Q: What does DFT-PBEsol give for TiNiGe in F-43m, No. 216 (cell parameters taken from TiNiSn)?
A: The mean distance to the nearest neighbour is 2.542 Å and the mean distance from the Ge site to its 4 nearest neighbours is 2.542 Å.

Task: estimate the N12-SX result for KLiZnTe2 in I-4m2.
Answer: volume 28.4 Å³ per atom

Task: estimate the DFT-r2SCAN result for Rb2Cs2HgP2 in R-3m, No. 166.
Answer: lowest optical phonon at the zone centre (negative if imaginary) 36.72 cm⁻¹, mean lattice thermal conductivity at 300 K 0.624 W/(m K), lattice thermal conductivity across the c axis at 300 K 0.632 W/(m K), lattice thermal conductivity along the c axis at 300 K 0.608 W/(m K) and mean lattice thermal conductivity at 300 K with a single isotope of each element 0.625 W/(m K)

Q: What does DFT-r2SCAN give for ZnHOF in R3m (started as Cm)?
A: The energy relative to the R3m structure is 0.00 meV/atom.

Q: What does DFT-HSE06 give for PdCl4 in I41md (remark: doubtful)?
A: The theoretical smallest direct gap is 1.290 eV.

Task: estimate the PBEsol+SOC result for TiNb3 in Fm-3m, No. 225.
Answer: density of states within about 0.2 eV of the Fermi level 1.731 states/eV per atom and mean Fermi velocity 4.173 10⁵ m/s

Task: estimate the PET-MAD-S 1.6 (machine-learned potential) result for RbTaAs2 in I-42d.
Answer: volume 35.1 Å³ per atom

Q: What does PET-OMat-S (machine-learned potential) give for Mg4NiTl in I422, No. 97?
A: The volume is 20.5 Å³ per atom.